Computed values

Q: What does PBEsol on r2SCAN+rVV10 geometries give for an unsupported (100) nanosheet comprising 8 cationic layers of t-HfO<sub>2</sub> (P42/nmc) (indexed on a 3.6 × 3.6 × 5.2 Å cell, with 3 HF taken up on each face per 37 Å² cell) (remark: not checked against measurements; it may have no barrier to the lower form; rough, as the bare film leaves this phase; only metastable)?
A: The binding energy per adsorbed HF relative to the pristine film (negative for favorable binding) is -1.528 eV.

Q: What does HSE06 on r2SCAN+rVV10 geometries give for a freestanding (001)-oriented Hf<sub>0.5</sub>Zr<sub>0.5</sub>O<sub>2</sub> thin film 6 cation layers thick, cut from the ferroelectric orthorhombic Pca2_1 phase (polar axis c, Hf and Zr in alternate planes, with 1 × (O replaced by 2 F) on each face per 26 Å² cell, faces named by its polarization as cut) (remark: not checked against measurements; the film left that phase as it relaxed, and what it became depends on the search; rough, as the bare film leaves this phase)?
A: The surface reaction energy for HF on the bare film, per O swapped for 2 F with H<sub>2</sub>O eliminated (negative if downhill) is -2.483 eV.

Q: What does one-shot HSE06 on r2SCAN+rVV10 orbitals and geometries give for a free-standing (011) film of 8 cation layers cut from non-polar orthorhombic (Pbcn) ZrO2 (indexed on a 5.0 × 5.6 × 5.2 Å cell, with 2 H2O taken up on each face per 38 Å² cell) (remark: the same calculation in r2SCAN+rVV10 missed its lab check; the Pbcn crystal isn't quite a minimum; it may have no barrier to the lower form; rough, as the bare film leaves this phase; only metastable)?
A: The binding energy per adsorbed H<sub>2</sub>O relative to the pristine film (negative for favorable binding) is -1.396 eV.